DFT results

Crystal; Symmetry; Case; Functional; Remark; Result
Al5CdCo6Si3; C2/m, No. 12; two dopants in close proximity; r2SCAN; -; "DOS within ~0.4 eV of EF 0.603 states/eV per atom; binding energy Eb of the defect pair (negative for attraction) -0.244 eV"
CuFePdPt; I-4m2, No. 119; Pd_Pt^0 center, periodic cell with 32 atoms; r2SCAN+rVV10; -; "DOS within ~0.4 eV of EF 0.400 states/eV per atom; DOS spin polarization near EF -40.15 %; total magnetization of the cell 32.01 Bohr magnetons; largest single-site spin moment (m_max) 3.465 Bohr magnetons"
Ti5CuSb2; C2/c; Li substituting for Cu, 1 in 4; HSE06; -; DOS within ~0.4 eV of EF 0.691 states/eV per atom
AlSi2Ta5; I4/mcm, No. 140; Ge_Si center, 25% Ge doping; LDA+SOC; -; DOS within ~0.4 eV of EF 0.280 states/eV per atom
Pd13Rh2; P-1, No. 2; -; r2SCAN; doubtful: the run may have ended in a false, metastable or unconverged electronic or spin state; DOS within ~0.4 eV of EF 1.623 states/eV per atom
NbCo3Ni3Al; Amm2; -; HISS; -; "DOS within ~0.4 eV of EF 0.247 states/eV per atom; DOS spin polarization near EF -3.88 %; largest single-site spin moment (m_max) 1.814 Bohr magnetons"
Ca2Ga2Al5; P4/mmm; -; TM; -; DOS within ~0.4 eV of EF 0.331 states/eV per atom
Ag5Pt; P-6m2, No. 187; -; optB88-vdW; doubtful; DOS within ~0.4 eV of EF 0.348 states/eV per atom
alpha-B2Mo; -; Zr_Mo center, 12.5% Zr doping; r2SCAN; -; DOS within ~0.4 eV of EF 0.431 states/eV per atom
CoGe2In3Sc3; P31m, No. 157; -; r2SCAN+SOC; -; DOS within ~0.4 eV of EF 0.415 states/eV per atom
CGaV2 MAX phase; -; Se_C center, substituted fraction x = 1/8; r2SCAN-L; -; DOS within ~0.4 eV of EF 0.682 states/eV per atom
Co7Ge6Ti4; Im-3m, No. 229; Ga_Co center (6-fold site), substituted fraction x = 1/14; HSE06; -; DOS within ~0.4 eV of EF 0.627 states/eV per atom
IrNi2Rh; P4mm, No. 99; -; LDA; -; "DOS within ~0.4 eV of EF 1.596 states/eV per atom; largest single-site spin moment (m_max) 0.001 Bohr magnetons"
MoSi2V5; P-4m2, No. 115; -; HLE17; -; DOS within ~0.4 eV of EF 1.189 states/eV per atom
In4Al2N5As; Cm; neutral In-on-Al antisite (3-fold site), 36-atom cell; PBEsol; -; DOS within ~0.4 eV of EF 0.075 states/eV per atom
ZrTi5C6; P-3m1; V substituting for Ti (site 1 of 3), 5% V; AM05; -; DOS within ~0.4 eV of EF 0.191 states/eV per atom